First-principles data

| Compound | Space group | Theory | Remark | Formation enthalpy [eV per atom] |
|---|---|---|---|---|
| hexagonal titanium molybdenum aluminum carbide (Ti₆MoAlC₄) | P-6m2 | PET-MAD-S 1.6 (machine-learned potential) | - | -0.79 |
| monoclinic La₃LuN₂Se₂F₂ | Cm | r²SCAN | - | -2.63 |
| trigonal In₂AlNSb₂ | P3m1 | HSE | - | 0.04 |
| Na2IrNi | R3m | optB88-vdW | doubtful: it includes the strain energy of another functional's geometry | 0.34 |
| Si4Ge2SnC | Cm | PET-OMat-S (machine-learned potential) | - | 0.39 |
| cubic strontium scandium selenide (SrSc₂Se₄) | Fd-3m | GGA-PBEsol | - | -1.70 |
| rhombohedral HgZnSSe | R3m | r²SCAN | - | -0.53 |
| monoclinic Ca₂AuZn₃ intermetallic | Cm | GGA-PBEsol | - | -0.44 |
| AgIn2BiI6 | R3 | vdW-DF3-opt2 | - | -0.65 |
| hexagonal iridium germanide (IrGe₂) | P6/mmm | rVV10 | doubtful: it includes the strain energy of another functional's geometry | 0.58 |
| monoclinic Sr₂SnSiGe | Pm | BEEF-vdW | - | -0.49 |
| Ir3CuAl4 | P4/mmm | LDA | doubtful: it includes the strain energy of another functional's geometry | -0.77 |
| monoclinic BiSbAlS₄Br | Cm | rVV10 | - | -0.77 |
| TaGe | I41md | LDA | - | -0.08 |
| TiGeSi | P4/mmm | LDA | doubtful: it includes the strain energy of another functional's geometry | -0.38 |
| tetragonal RbClF | I4/mmm | HSE | - | -1.86 |
| BiCrO3 | R-3c | SCAN+rVV10 | not the ground state | -1.85 |
| Al3P2Sb | P-4m2 | HSE | - | -0.53 |
| trigonal In₆N₅As | P31m | r²SCAN | - | -0.06 |
| hexagonal scandium titanium boride (ScTiB₄) | P6/mmm | OFR2 | - | -0.98 |
| rhombohedral magnesium lutetium cobalt oxide (MgLu₂CoO₆) | R-3 | vdW-DF | - | -2.82 |
| tetragonal tantalum ruthenium silicide (TaRu₅Si₄) | P4/mmm | optB88-vdW | - | -0.41 |
| trigonal MgH₂CdO₂Cl₂ | P3m1 | TPSS | - | -1.42 |
| hexagonal vanadium ruthenium silicide (VRuSi) | P6₃/mmc | RPA@r2SCAN | - | -0.46 |
| monoclinic ordered HfS₀.₅Se₁.₅ | C2/m | LDA | doubtful: it includes the strain energy of another functional's geometry | -1.44 |
| Ag2CuIn | P4/mmm | LDA | - | 0.00 |
| hexagonal AgRu₂ intermetallic | P6₃/mmc | GGA-PBEsol | - | 0.30 |
| rhombohedral Ga₃AlAs₃Sb | R3m | GGA-PBEsol | - | -0.26 |
| trigonal Pb₂SnSe₂Te | P3m1 | BEEF-vdW | - | -0.49 |
| orthorhombic Hf₂TiGeO₈ | Cmmm | r²SCAN | - | -3.10 |
| trigonal WV₂SiC₄ | P3m1 | r²SCAN | - | 0.06 |
| L10 NiPd | P4/mmm | HSE | - | -0.21 |